Computed values

r²SCAN gives an O atom (bonded to 2 Ga and 1 Zn; to 3 Ga without the defect; 2.70 Å from the defect) at an O vacancy (charge +2; the missing O was bonded to 1 In, 1 Ga and 2 Zn; nearest metals Zn at 2.1 Å, Zn at 2.3 Å, In at 2.5 Å, Zn at 3.0 Å and Ga at 3.1 Å) in a-InGaZnO4 obtained at a quenching rate of 3 K ps⁻¹ (remark: not checked against measurements; a learned potential made the glass; includes a lasting rearrangement of the glass; without the cell's charged background, about 0.2 eV higher per unit of positive charge; with the core hole its sign may differ) an O 1s BE shift (initial state only) vs. mean O BE of the defect-free film of 0.34 eV and an initial-state chemical shift of the O 1s XPS binding energy from the same atom's defect-free value of 0.53 eV.